Calculated properties

MACE-MPA-0+D3(BJ) (machine-learned potential) run on MgSiO3 (space group Ibam, orthorhombic) finished: minimum optical phonon frequency ω_min at the Γ point (imaginary modes negative) = -26.46 cm⁻¹
revPBE run on NbNiSi (space group F-43m) finished: minimum optical phonon frequency ω_min at the Γ point (imaginary modes negative) = 255.6 cm⁻¹
PBE run on HgSiNP (space group P3m1), +1.5% uniaxial strain along [11-20], other dimensions held finished: minimum optical phonon frequency ω_min at the Γ point (imaginary modes negative) = 61.47 cm⁻¹
r2SCAN+rVV10 run on ordered AlSe0.5S0.5 (space group P-6m2, hexagonal) finished: minimum optical phonon frequency ω_min at the Γ point (imaginary modes negative) = 23.88 cm⁻¹
PET-OMAD-S (machine-learned potential) run on K2PbAs2 (space group Ibam) finished: minimum optical phonon frequency ω_min at the Γ point (imaginary modes negative) = 30.73 cm⁻¹
PET-MAD-S 1.6 (machine-learned potential) run on ordered GeS0.25Se0.75 (space group P4/mmm, tetragonal) finished: minimum optical phonon frequency ω_min at the Γ point (imaginary modes negative) = -148.8 cm⁻¹
PET-MAD-S 1.6 (machine-learned potential) run on HfVCN (space group R3m, rhombohedral) finished: minimum optical phonon frequency ω_min at the Γ point (imaginary modes negative) = 156.0 cm⁻¹
PBE run on A15 V3Au (space group Pm-3n) finished: minimum optical phonon frequency ω_min at the Γ point (imaginary modes negative) = 81.85 cm⁻¹
MACE-MPA-0 (machine-learned potential) run on Fe2Ge3 (space group P-4c2, tetragonal) finished: minimum optical phonon frequency ω_min at the Γ point (imaginary modes negative) = -27.07 cm⁻¹
LDA run on fluorite-type SiO2 (space group Fm-3m) finished: minimum optical phonon frequency ω_min at the Γ point (imaginary modes negative) = 297.7 cm⁻¹, ⟨ε∞⟩ = 4.244, zero-frequency electronic refractive index (directional average) = 2.060, extraordinary minus ordinary refractive index = 0.000 [measured: SiO2 (amorphous): electronic permittivity = 2.13, refractive index = 1.458 (fibre core); SiO2 (quartz (amethyst), P3121): size of the birefringence = 0.009 (single crystal)]
PBEsol+D4 run on tetragonal SrC2 (space group I4/mmm, tetragonal) finished: minimum optical phonon frequency ω_min at the Γ point (imaginary modes negative) = 200.6 cm⁻¹
r2SCAN run on ordered Hf0.75Zr0.25O2 (space group Cmmm, orthorhombic) finished: minimum optical phonon frequency ω_min at the Γ point (imaginary modes negative) = -229.8 cm⁻¹
PBEsol run on perovskite BaSnO3, -0.5% uniaxial strain along [111] finished: minimum optical phonon frequency ω_min at the Γ point (imaginary modes negative) = 124.5 cm⁻¹
PBEsol run on PbSn2Se3 (space group P-3m1, trigonal), -1.5% uniaxial strain along [0001] finished: minimum optical phonon frequency ω_min at the Γ point (imaginary modes negative) = 43.20 cm⁻¹
PBEsol run on Ba2SnTiO6 (space group Fm-3m, cubic) finished: minimum optical phonon frequency ω_min at the Γ point (imaginary modes negative) = 123.8 cm⁻¹, ⟨ε∞⟩ = 5.332, zero-frequency electronic refractive index (directional average) = 2.309, extraordinary minus ordinary refractive index = 0.000
MACE-MPA-0 (machine-learned potential) run on Cu4Sc3GaO8 (space group P-3m1, trigonal) finished: minimum optical phonon frequency ω_min at the Γ point (imaginary modes negative) = 30.14 cm⁻¹